Calculated properties

At the r²SCAN+rVV10 level, one CH4 molecule in a-SiC:H with 42 at.% H (modeled as Si40C44H60) (static structure, most stable location in one simulation box, center-to-nearest-atom distance in undisturbed glass: 2.35 Å, shortest H···H contact: 1.90 Å) (remark: the glass is a bond-switching model) shows a harmonic vibrational frequency of the guest's highest mode with the glass atoms frozen of 3160 cm-1, a 2nd highest harmonic vibrational wavenumber of the guest in the rigid glass of 3140 cm-1, an ω_harm of the guest (3rd highest mode, fixed host) of 3120 cm-1, a 4th highest harmonic eigenfrequency of the guest with the glass immobilised of 3000 cm-1, a 5th highest harmonic eigenfrequency of the guest with the glass immobilised of 1540 cm-1 and a 6th highest harmonic eigenfrequency of the guest with the glass immobilised of 1530 cm-1.
According to r²SCAN+rVV10, one Ne atom in Si3N4 glass (lowest-energy interstitial site of one cell, centre 2.7 Å from the nearest pristine host atom, shortest contact with the host Ne···N 2.72 Å, static configuration) (remark: a learned potential made the glass) has a harmonic vibrational frequency of the guest's highest mode with the glass atoms frozen of 200 cm-1, a 2nd highest harmonic vibrational wavenumber of the guest in the rigid glass of 170 cm-1 and an ω_harm of the guest (3rd highest mode, fixed host) of 90 cm-1.